Simulation summary

HSE06 hybrid DFT run on Zn14FeS6Se9 (space group P1, No. 1) finished: theoretical widest gap in the density of states around EF = 2.483 eV, theoretical occupied-unoccupied gap = 2.483 eV, maximum atom-resolved spin moment = 3.551 Bohr magnetons